FePt2Au, film with its surfaces parallel to the (11-20) planes, about 8 Å thick, with Ag for the outermost Au; LDA; total magnetic moment per atom 0.92 μ_B/atom
SrV3O8 in C2/m; rev-vdW-DF2+SOC; total magnetic moment per atom 0.08 μ_B/atom